DFT results

When Ti2CuAl3 (Cm) (+0.75% biaxial strain in the (010) plane) is calculated with MACE-MPA-0 (machine-learned potential), the volume per atom is 15.4 Å³/atom.
When cubic PbTiO3 (Pm-3m) is calculated with PBE+U, the harmonic average of the effective mass of holes over crystal directions is 0.436 mₑ.
We ran PBE on an atomically thin sheet of GeBr2 and found that its electron affinity χ is 4.26 eV.
When Ga3AlAs2Bi2 (Cm) is calculated with r2SCAN (remark: doubtful: it includes the strain energy of another functional's geometry), the formation energy is -0.19 eV/atom.
We ran r2SCAN on WVN2 (P4/mmm, tetragonal) (on the lattice of ZrVN2) and found that its DOS near E_F (about ±0.2 eV) is 0.645 states/eV per atom and its mean Fermi speed is 3.309 10⁵ m/s.
When YIn3N4 (R-3m, rhombohedral) is calculated with HSE06, the computed lowest direct bandgap is 1.842 eV.
We ran PBE on TiTaNi2Al4 (Pmm2) (remark: doubtful: it includes the strain energy of another functional's geometry) and found that its formation energy is -0.30 eV/atom.
When wurtzite BP (P63mc) is calculated with revPBE+D3(BJ), the bulk modulus K is 176 GPa. As measured, BP (cubic, F-43m) has a bulk modulus of 165 GPa.